First-principles data

| compound | space group | functional | E_form [eV per atom] |
|---|---|---|---|
| ScCoC2 | P4/nmm | r2SCAN | -0.34 |